First-principles data

- the gas-phase protolysis MoO2BrI + HI → MoO2I2 + HBr: r2SCAN-D4//ωB97X-D3(BJ) (remark: the same calculation in ωB97M-V missed its lab check on transition metals' reaction enthalpies) ΔH$_{rxn}$ at 298 K 4.6 kJ mol⁻¹
- the gas-phase protolysis MoF5 + CH3OH → Mo(CH3O)F4 + HF: ωB97M-V//ωB97X-D3(BJ) (remark: this method missed its lab check on transition metals' reaction enthalpies) ΔH$_{rxn}$ at 298 K -27.3 kJ mol⁻¹, molar Gibbs energy change on reaction at 100 °C and a pressure of 1 bar -19.2 kJ mol⁻¹, molar Gibbs energy change on reaction at 200 °C and a pressure of 1 bar -17.0 kJ mol⁻¹, molar Gibbs energy change on reaction at 300 °C and a pressure of 1 bar -15.0 kJ mol⁻¹, molar Gibbs energy change on reaction at 400 °C and a pressure of 1 bar -13.1 kJ mol⁻¹
- gas-phase protolysis Ir(acac)3 + CH3OH → Ir(CH3O)(acac)2 + Hacac, Hacac: acetylacetone (enol), acac: acetylacetonate: PBE0-D3(BJ)//ωB97X-D3(BJ) (remark: the same calculation in ωB97M-V missed its lab check on transition metals' reaction enthalpies) ΔH$_{rxn}$ at 298 K 166.6 kJ mol⁻¹
- reaction Ni(C3H5)(C5H5) + BCl$_3$ → NiCl(C5H5) + BCl$_2$CH$_2$CHCH$_2$ in the gas phase: PBE0-D3(BJ)//ωB97X-D3(BJ) (remark: not checked against measurements) ΔH$_{rxn}$ at 298 K -15.4 kJ mol⁻¹
- gas-phase reaction Mo(N(CH3)2)4 + C6H5OH → Mo(OC6H5)(N(CH3)2)3 + HN(CH3)2, second reactant: a molecular model of a phenolic hydroxyl; surface modeled: an oxidised carbon mask, or a resist: PW6B95-D3(BJ)//ωB97X-D3(BJ) (remark: not checked against measurements) ΔH$_{rxn}$ at 298 K -29.4 kJ mol⁻¹
- the gas-phase insertion WBr5 + GeH2 → W(GeH2Br)Br4: ωB97M-V//ωB97X-D3(BJ) (remark: this method missed its lab check on transition metals' reaction enthalpies; strong spin-orbit coupling is left out; the bond is only partly broken in the product) ΔH$_{rxn}$ at 298 K -201.2 kJ mol⁻¹, molar Gibbs energy change on reaction at 100 °C and a pressure of 1 bar -137.6 kJ mol⁻¹, molar Gibbs energy change on reaction at 200 °C and a pressure of 1 bar -120.2 kJ mol⁻¹, molar Gibbs energy change on reaction at 300 °C and a pressure of 1 bar -102.9 kJ mol⁻¹, molar Gibbs energy change on reaction at 400 °C and a pressure of 1 bar -85.7 kJ mol⁻¹
- gas-phase ligand exchange Rh(hfac)(CO)2 + Si2H6 → RhH(CO)2 + CF3C(O)CHC(CF3)OSiH2SiH3, hfac: hexafluoroacetylacetonate: ωB97M-V//ωB97X-D3(BJ) (remark: not checked against measurements) ΔH$_{rxn}$ at 298 K 113.6 kJ mol⁻¹, molar Gibbs energy change on reaction at 100 °C and a pressure of 1 bar 95.2 kJ mol⁻¹, molar Gibbs energy change on reaction at 200 °C and a pressure of 1 bar 90.5 kJ mol⁻¹, molar Gibbs energy change on reaction at 300 °C and a pressure of 1 bar 85.7 kJ mol⁻¹, molar Gibbs energy change on reaction at 400 °C and a pressure of 1 bar 81.0 kJ mol⁻¹
- Mo(CH$_3$O)$_2$Cl$_2$ + CH$_3$OH → Mo(CH$_3$O)$_3$Cl + HCl (gas-phase protonolysis): r2SCAN-D4//ωB97X-D3(BJ) (remark: the same calculation in ωB97M-V missed its lab check on transition metals' reaction enthalpies) ΔH$_{rxn}$ at 298 K 22.4 kJ mol⁻¹
- homogeneous gas-phase step Cu(Me-amd) + OH ⟶ Cu(CH$_3$NC(CH$_2$)NCH$_3$) + H$_2$O, with Me-amd = N,N'-dimethylacetamidinate, Me-amd: N,N'-dimethylacetamidinate: CCSD(T)//ωB97X-D3(BJ) (remark: the same calculation in ωB97M-V missed its lab check on transition metals' reaction enthalpies) ΔH$_{rxn}$ at 298 K -91.7 kJ mol⁻¹
- WO(NH$_2$)F$_3$ + NH$_3$ → WO(NH$_2$)$_2$F$_2$ + HF (gas-phase protonolysis): PW6B95-D3(BJ)//ωB97X-D3(BJ) (remark: the same calculation in ωB97M-V missed its lab check on transition metals' reaction enthalpies) ΔH$_{rxn}$ at 298 K 39.6 kJ mol⁻¹
- the gas-phase addition WOF4 + BCl3 → W(BCl2O)ClF4: PW6B95-D3(BJ)//ωB97X-D3(BJ) (remark: not checked against measurements) ΔH$_{rxn}$ at 298 K -58.2 kJ mol⁻¹
- WO(CH$_3$O)$_2$F$_2$ + CH$_3$OH → WO(CH$_3$O)$_3$F + HF (gas-phase protonolysis): PBE0-D3(BJ)//ωB97X-D3(BJ) (remark: the same calculation in ωB97M-V missed its lab check on transition metals' reaction enthalpies) ΔH$_{rxn}$ at 298 K 17.6 kJ mol⁻¹
- gas-phase ligand exchange Rh(CH2CHCH2)3 + Al(N(CH3)2)3 → Rh(CH2CHCH2)2(N(CH3)2) + Al(CH2CHCH2)(N(CH3)2)2: PBE0-D3(BJ)//ωB97X-D3(BJ) (remark: not checked against measurements) ΔH$_{rxn}$ at 298 K 149.4 kJ mol⁻¹
- gas-phase ligand-exchange reaction Nb(C$_2$H$_5$)F$_4$ + Zn(C$_2$H$_5$)$_2$ → Nb(C$_2$H$_5$)$_2$F$_3$ + Zn(C$_2$H$_5$)F: r2SCAN-D4//ωB97X-D3(BJ) (remark: not checked against measurements) ΔH$_{rxn}$ at 298 K 47.0 kJ mol⁻¹
- gas-phase abstraction Pt(CH3)2(cod) + Br → Pt(cyclo[CH2CH2CHCHCH2CHCHCH])(CH3)2 + HBr, cod: 1,5-cyclooctadiene: ωB97M-V//ωB97X-D3(BJ) (remark: this method missed its lab check on transition metals' reaction enthalpies) ΔH$_{rxn}$ at 298 K 15.6 kJ mol⁻¹, molar Gibbs energy change on reaction at 100 °C and a pressure of 1 bar 0.9 kJ mol⁻¹, molar Gibbs energy change on reaction at 200 °C and a pressure of 1 bar -3.3 kJ mol⁻¹, molar Gibbs energy change on reaction at 300 °C and a pressure of 1 bar -7.5 kJ mol⁻¹, molar Gibbs energy change on reaction at 400 °C and a pressure of 1 bar -11.8 kJ mol⁻¹
- gas-phase ligand-exchange reaction SiH$_2$(OCH$_3$)$_2$ + BH$_3$ → SiH$_3$OCH$_3$ + BH$_2$OCH$_3$: PW6B95-D3(BJ)//ωB97X-D3(BJ) (remark: not checked against measurements) ΔH$_{rxn}$ at 298 K -48.0 kJ mol⁻¹
- gas-phase abstraction Sc(Me-amd)3 + CH3 → Sc(CH3NC(CH3)NCH2)(Me-amd)2 + CH4, Me-amd: N,N'-dimethylacetamidinate: PBE0-D3(BJ)//ωB97X-D3(BJ) (remark: the same calculation in ωB97M-V missed its lab check on transition metals' reaction enthalpies) ΔH$_{rxn}$ at 298 K -85.8 kJ mol⁻¹
- WF$_3$I$_3$ + HI → WF$_2$I$_4$ + HF (gas-phase protonolysis): ωB97M-V//ωB97X-D3(BJ) (remark: this method missed its lab check on transition metals' reaction enthalpies) ΔH$_{rxn}$ at 298 K 35.6 kJ mol⁻¹, molar Gibbs energy change on reaction at 100 °C and a pressure of 1 bar 39.6 kJ mol⁻¹, molar Gibbs energy change on reaction at 200 °C and a pressure of 1 bar 40.9 kJ mol⁻¹, molar Gibbs energy change on reaction at 300 °C and a pressure of 1 bar 42.1 kJ mol⁻¹, molar Gibbs energy change on reaction at 400 °C and a pressure of 1 bar 43.4 kJ mol⁻¹
- abstraction SiHCl$_3$(g) + F(g) → SiCl$_3$(g) + HF(g): CCSD(T)//ωB97X-D3(BJ) ΔH$_{rxn}$ at 298 K -177.4 kJ mol⁻¹
- RuH$_2$(PF$_3$)$_4$ + HCl → RuHCl(PF$_3$)$_4$ + H$_2$ (gas-phase protonolysis): PBE0-D3(BJ)//ωB97X-D3(BJ) (remark: the same calculation in ωB97M-V missed its lab check on transition metals' reaction enthalpies) ΔH$_{rxn}$ at 298 K -8.0 kJ mol⁻¹
- the gas-phase ligand exchange ZrF4 + SiH2Cl2 → ZrHF3 + SiHCl2F: PBE0-D3(BJ)//ωB97X-D3(BJ) (remark: not checked against measurements) ΔH$_{rxn}$ at 298 K 79.7 kJ mol⁻¹
- VOCl$_3$ + HI → VOCl$_2$I + HCl (gas-phase protonolysis): PW6B95-D3(BJ)//ωB97X-D3(BJ) (remark: the same calculation in ωB97M-V missed its lab check on transition metals' reaction enthalpies) ΔH$_{rxn}$ at 298 K -1.8 kJ mol⁻¹
- gas-phase ligand-exchange reaction MoOF$_4$ + TiCl$_4$ → MoOClF$_3$ + TiCl$_3$F: ωB97M-V//ωB97X-D3(BJ) (remark: not checked against measurements) ΔH$_{rxn}$ at 298 K -5.5 kJ mol⁻¹, molar Gibbs energy change on reaction at 100 °C and a pressure of 1 bar -14.3 kJ mol⁻¹, molar Gibbs energy change on reaction at 200 °C and a pressure of 1 bar -16.8 kJ mol⁻¹, molar Gibbs energy change on reaction at 300 °C and a pressure of 1 bar -19.3 kJ mol⁻¹, molar Gibbs energy change on reaction at 400 °C and a pressure of 1 bar -21.8 kJ mol⁻¹
- SiH(CH$_3$)$_3$ + CH$_3$CH$_2$OH → Si(CH$_3$)$_3$(OCH$_2$CH$_3$) + H$_2$ (gas-phase protonolysis): CCSD(T)//ωB97X-D3(BJ) ΔH$_{rxn}$ at 298 K -99.1 kJ mol⁻¹
- homogeneous gas-phase step Ir(Me-amd)(CO)$_2$ + OH ⟶ Ir(CH$_3$NC(CH$_2$)NCH$_3$)(CO)$_2$ + H$_2$O, with Me-amd = N,N'-dimethylacetamidinate, Me-amd: N,N'-dimethylacetamidinate: PBE0-D3(BJ)//ωB97X-D3(BJ) (remark: the same calculation in ωB97M-V missed its lab check on transition metals' reaction enthalpies) ΔH$_{rxn}$ at 298 K -92.9 kJ mol⁻¹
- HfI$_4$ + CH$_3$SH → Hf(CH$_3$S)I$_3$ + HI (gas-phase protonolysis): ωB97M-V//ωB97X-D3(BJ) (remark: this method missed its lab check on transition metals' reaction enthalpies) ΔH$_{rxn}$ at 298 K 44.1 kJ mol⁻¹, molar Gibbs energy change on reaction at 100 °C and a pressure of 1 bar 44.4 kJ mol⁻¹, molar Gibbs energy change on reaction at 200 °C and a pressure of 1 bar 44.4 kJ mol⁻¹, molar Gibbs energy change on reaction at 300 °C and a pressure of 1 bar 44.3 kJ mol⁻¹, molar Gibbs energy change on reaction at 400 °C and a pressure of 1 bar 44.0 kJ mol⁻¹
- the gas-phase oxidative addition Rh(MeCp) + GeH4 → RhH(GeH3)(MeCp): CCSD(T)//ωB97X-D3(BJ) (remark: the same calculation in ωB97M-V missed its lab check on transition metals' reaction enthalpies; a species has a lower, rearranged form; a species has a lower isomer) ΔH$_{rxn}$ at 298 K -197.3 kJ mol⁻¹
- gas-phase protolysis Ta((CH3)3CN)(N(CH3)2)3 + HI → Ta((CH3)3CN)(N(CH3)2)2I + HN(CH3)2: PBE0-D3(BJ)//ωB97X-D3(BJ) (remark: the same calculation in ωB97M-V missed its lab check on transition metals' reaction enthalpies) ΔH$_{rxn}$ at 298 K -94.0 kJ mol⁻¹
- ligand-exchange channel of the gas-phase WBr₅ + SiH₃N(CH₃)₂ reaction leading to W(N(CH₃)₂)Br₄ + SiH₃Br: r2SCAN-D4//ωB97X-D3(BJ) (remark: not checked against measurements; strong spin-orbit coupling is left out) ΔH$_{rxn}$ at 298 K -66.5 kJ mol⁻¹
- gas-phase ligand-exchange reaction WO$_2$Cl$_2$ + SiF$_4$ → WO$_2$ClF + SiClF$_3$: r2SCAN-D4//ωB97X-D3(BJ) (remark: not checked against measurements) ΔH$_{rxn}$ at 298 K 51.2 kJ mol⁻¹
- the gas-phase silylation CrO2Cl2 + Si2Cl6 → CrO2(SiCl3)Cl + SiCl4: CCSD(T)//ωB97X-D3(BJ) (remark: not checked against measurements; a species has a lower, rearranged form) ΔH$_{rxn}$ at 298 K -53.0 kJ mol⁻¹
- gas-phase ligand-exchange reaction ReCl$_5$ + SiH$_2$I$_2$ → ReCl$_4$I + SiH$_2$ClI: CCSD(T)//ωB97X-D3(BJ) (remark: not checked against measurements; strong spin-orbit coupling is left out) ΔH$_{rxn}$ at 298 K -35.3 kJ mol⁻¹